{"formula": "reaction Rh(CH2CHCHCH2)(Cp)* + O* → Rh(CH2CHCCH2)(Cp)* + OH* on Rh(211) precovered with 7.9 O per nm²", "case": "slab cell with a surface area of 1.78 nm²", "xc": "rev-vdW-DF2", "remark": "the barrier may be too high, as the path starts above the reactants' lowest state; the layer rearranges into a higher form than its reference, and a lower one may exist", "dTS(C-H), breaking bond [Å]": 1.36, "length of the forming H-O bond in the transition state [Å]": 1.20, "TS imaginary mode frequency with a frozen slab (absolute value) [cm^-1]": 1330, "transition-state net Bader charge of the adsorbate [e]": -0.32, "zero-point vibrational energy correction to the forward reaction barrier [eV]": -0.20}